Calculated properties

## monoclinic (P21/c) ZrO2 with Se on 6.25% of the anion sites, no external stress, supercell composition Zr32O60Se4
DFT-LDA results
remark: not checked against measurements
energy relative to the polar Pca21 phase: -53.6 meV per formula unit

## amorphous carbon-doped silicon oxide (SiCOH) with a methyl/Si molar ratio of unity (represented by Si22C22O33H66), reaction Si-CH3 + H2S → Si-SH + CH4 of one molecule with one Si-CH3 bond, one bond chosen as representative, 1.85 Å long, coordination 3 O + 1 C at the attacked Si and 3 H + 1 Si at the leaving C, angles to the bond at that C 110°, 111°, 112°
r2SCAN+rVV10 results
remark: the glass is a bond-switching model
zero-point correction to the energy of the molecule beside the bond before it reacts (relative to the free gas and the empty glass): 0.06 eV
zero-point correction to the transition-state energy (relative to the free gas and the empty glass): 0.03 eV
zero-point correction to the reaction energy (from the free gas and the empty glass, with the by-product removed to the gas): 0.07 eV

## amorphous indium-gallium oxide (1:2 In:Ga), Ga atom (bonded to 5 O; 3.82 Å from the defect) at interstitial H (charge -1; as H on metal; nearest metals In at 1.8 Å, Ga at 1.9 Å, Ga at 2.6 Å, In at 2.7 Å and Ga at 3.2 Å)
LAK on r2SCAN geometries results
remark: such values missed their lab check; a learned potential made the glass; usually not the lowest form at this charge
quadrupole coupling C_Q of ⁷¹Ga: 24.4 MHz

## bare α-Al2O3(0001), Cl atom (in Cl2OW; bonded to W) of reacted WOCl4 (split into Cl2OW (on Al and O) and 2 × Cl (on Al)), coverage 0.73 per nm²
r2SCAN+rVV10 results
remark: other products may be lower
bond length Cl-W: 2.24 Å
height above the adsorbate-free surface's top heavy atom: 4.1 Å

## InMe3 adsorbed on GaN(10-10), with one F on each top Ga and one H on each top N, molecular adsorbate, areal density 1.01 nm⁻²
RPBE-D3//r2SCAN+rVV10 results
remark: not checked against measurements; at best metastable, as a reacted form is lower in r2SCAN+rVV10
adsorption energy (negative if bound): -0.68 eV

## interstitial sodium near the Si4O5N2/Si(001) heterointerface, 1.4 Å into the amorphous Si4O5N2 from interface 2, bonded to 6 O at charge +1
TASK results
remark: one site in one model; shallow levels aren't counted
stable charge across the gap of Si: 1 e

## cubic Y2O3, point defect Ni(Y), on Y bonded to 6 O at 2.28 Å on average, magnetization 1 μB per cell at charge +2 and 0 μB per cell at charge +1, not the lowest-energy form at charge +2
DD-r2SCAN results
remark: the same atoms are lower as another defect; such values missed their lab check
vertical emission energy if radiative (electron capture at charge +2): 4.73 eV
vertical photoionization energy (electron release from charge +1): 6.60 eV

## amorphous In-Ga-Zn oxide (In:Ga:Zn = 3:2:1), 13 O atoms (those within 4 Å of the defect) at interstitial H (charge -1; as H on metal; nearest metals In at 1.8 Å, In at 1.9 Å, Zn at 3.0 Å, In at 3.2 Å and Ga at 3.2 Å)
r2SCAN meta-GGA results
remark: not checked against measurements; a learned potential made the glass; usually not the lowest form at this charge; includes a lasting rearrangement of the glass; without the cell's charged background, about 0.2 eV higher per unit of positive charge
mean initial-state O 1s binding-energy shift (relative to the same atoms without the defect): -0.06 eV

## rock-salt SrO supercell with 1 of its 16 Sr atoms replaced by Mg, zero-stress R3m structure, apc ≤ bpc ≤ cpc, single domain, fixed strain, T = 0 K
r2SCAN+rVV10 with PBEsol's Born charges and ε∞ results
remark: this method missed its lab check
mean static permittivity: 16.4
static permittivity along a: 16.4
static permittivity along b: 16.4
static permittivity along c: 16.4

## Ge-O hydrolysis step in acidic wet etching of GeO2 (modeled by the Ge(OGeH3)2(OH)-OGeH3 cluster) with aqueous H3O⁺, with 3 extra explicit water molecules and 1 M etchant, via an associative route
LC-ωPBE-D3(BJ)/SMD//B3LYP-D4 results
remark: this method missed its lab check; the change with temperature is unreliable; probably too high, as the hydronium must stay beside the bond
log10 of the Eyring rate per bond in s⁻¹ (80 °C, 1 mol/L of etchant): 3.6
log10 of the Eyring rate per bond in s⁻¹ (160 °C, 1 mol/L of etchant): 3.2

## amorphous indium-zinc oxide (2:1 In:Zn), O atom (of a hydroxyl; neighbours In at 2.13 Å (which has 6 O), In at 2.16 Å (6 O); H at 0.992 Å; 0.99 Å from the defect) at interstitial H (charge +1; as a hydroxyl; nearest metals In at 2.6 Å, In at 2.7 Å, In at 3.0 Å, In at 3.1 Å and In at 3.1 Å), broadening of 1 eV, energy axis shifted so the ZnO peak matches experiment
LAK with a full core hole on r2SCAN geometries results
remark: not checked against measurements; a learned potential made the glass; includes a lasting rearrangement of the glass
peak cross-section of the O K-edge absorption (1st of 2 peaks): 0.65 Mb
peak cross-section of the O K-edge absorption (2nd of 2 peaks): 1.40 Mb

## gas-phase dissociative electron attachment e⁻ + AsCl2(OiPr) → AsCl(OiPr) + Cl⁻
CCSD(T)//ωB97X-D3(BJ) results
remark: not checked against measurements
thermochemical threshold energy at 0 K: -0.13 eV

## N2H4 on Rh(111) at an initial Cp coverage of 1.3 nm⁻², simulation cell of 1.57 nm² in the surface plane
r2SCAN+rVV10//rev-vdW-DF2 results
remark: the same calculation in rev-vdW-DF2 missed its lab check on clean surfaces; the slab's lower magnetic state isn't used; the clean surface's cell may differ in width
change in adsorption energy from the clean surface (positive if weaker): 0.28 eV

## bare Al(111), band of the C-O stretch of CO bonded to Ru (mixed with the C-O stretch of CO bonded to Al; the higher in wavenumber of 2 such; one mode per cell) at the reacting site after the step Ru(dmbd)(CO)3 → Ru(dmbd)(CO)2* + CO* (dmbd = 2,3-dimethylbutadiene), 1.1 nm² cell
r2SCAN+rVV10 results
remark: the product may have lower forms
mean length of the stretching bonds: 1.157 Å
Cartesian force constant between the bond's two atoms (along the bond): 93.7 eV/Å²
share of the named motion in the band: 51 %

## amorphous gallium-zinc oxide (1:2 Ga:Zn), O atom (bonded to 2 Ga and 2 Zn at 1.90 to 2.09 Å), quenched sample no. 4, free of defects
r2SCAN with semicore states results
remark: such values missed their lab check; a learned potential made the glass
quadrupole coupling C_Q of ¹⁷O: 2.50 MHz

## monoclinic HfO2 [P21/c], (W(Hf) + O(i)) complex, charge -1, spin 1/2, about C1 symmetry, nucleus: O with 1 W at 2.05 Å, 2 Hf at 2.06 to 2.09 Å and 1 O at 2.33 Å, 2.05 Å from the atom with the most spin
r2SCAN on HSE06 geometries results
net spin on the atom (in its Voronoi cell): 0.019 electrons

## clean Ir(111), band of the bend of IrH bonded to 9 Ir and Si (one mode per cell) at the reacting site after the step SiH2Cl* → SiH2* + Cl* (earlier: SiH2Cl2 dissociates at its bond to Cl), lateral cell size 1.0 nm²
rev-vdW-DF2 results
remark: such values missed their lab check in r2SCAN+rVV10; one H had left the Si atom beforehand, which the equation doesn't show; the product may have lower forms
harmonic wavenumber: 349 cm-1

## zinc-blende CdTe [F-43m], As on Te's site next to a vacancy of Te, in its lowest form at each charge
HSE06 hybrid DFT results
remark: not checked against measurements
change in formation energy at a hydrostatic volume change of -1.5% (charge +1, Fermi level at the valence band top): 62 meV
change in formation energy at a hydrostatic volume change of +1.5% (charge +1, Fermi level at the valence band top): -67 meV
change in formation energy at -2% biaxial strain in the (001) plane in the most favourable orientation (charge +1, Fermi level at the valence band top): 95 meV
change in formation energy at +2% biaxial strain in the (001) plane in the most favourable orientation (charge +1, Fermi level at the valence band top): 10 meV
change in formation energy at -1% strain under uniaxial stress along [110] in the most favourable orientation (charge +1, Fermi level at the valence band top): 51 meV
change in formation energy at +1% strain under uniaxial stress along [110] in the most favourable orientation (charge +1, Fermi level at the valence band top): 4 meV

## beryllium and zirconium co-doped GaN, rocksalt phase, at 16.7% and 16.7% of the cation sites, respectively, fully relaxed, single Ga32Be8Zr8N48 SQS
HSE06 on r2SCAN+rVV10 geometries results
remark: this method missed its lab check
calculated band gap (counting any defect levels): 3.27 eV

## hydrogen-terminated InN(0001) surface, reaction Ga(C2H5)3(g) + H* → Ga(C2H5)2* + C2H6(g) (exchange with a surface group; the molecule's C atom bonds to the surface group's H atom, and the rest of the molecule stays on the surface) at a surface In atom, H-covered to 0.75 monolayer, 1.30 nm² periodic surface cell
rev-vdW-DF2//r2SCAN+rVV10 results
remark: not checked against measurements
activation barrier (from the adsorbed state): 1.05 eV
transition-state energy (relative to the separated reactants): -0.02 eV
reverse barrier (from the adsorbed products): 1.88 eV
overall barrier (largest rise from any state to a later one, desorption included): 1.05 eV

## ordered In0.75Al0.25As [P-43m], point defect Nb(Al), alloy with an ordered atomic arrangement
DD-RSH-CAM results
remark: a charge may not be stable
highest stable charge: 2 e

## amorphous-phase Hf2Si2O5N2, reaction Si-N + HBr → Si-Br + H-N of one molecule with one Si-N bond, one reaction site chosen for its low-lying saddle point, scissile bond 1.78 Å, target Si with a first shell of 2 O and 2 N, leaving N with 1 Si and 3 Hf at 98°, 112° and 136° to the scissile bond
r2SCAN+rVV10 results
remark: barely checked against measurements; a learned potential made the glass; other bonds change too; probably about 0.2 eV too low, to judge by coupled cluster on molecules; the search is unsure in glasses with a metal; the highest of 2 saddles; includes the molecule's move from another atom, where it may react more easily; a higher saddle may lie on the way
activation barrier (from the molecule's lowest state beside the bond): 1.54 eV

## interstitial O near the interface of amorphous ZrO2 on amorphous Al2O3, 5.3 Å into the amorphous ZrO2 from interface 1, bonded to 1 O + 2 Zr at charge +2, bonded to 3 Zr at charge -2
HISS results
remark: one site in one model; the defect moves or rebonds away from this site; the same calculation in HSE06 missed its lab check
effective correlation energy U (charge +1): 0.93 eV

## N at the coincidence interface of Mo(001) with TiN(001), one solute atom per 0.79 nm², matched at 8:9 surface cells, rotated by 45°, TiN strained by -0.7% and -0.7%
DFT (PBEsol) results
remark: the same calculation in r2SCAN missed its lab check; an idealized interface, with no sites tried inside the TiN
Rice-Wang change in the work of separation per solute atom (negative if embrittling) (solute on the TiN fracture surface): 2.03 eV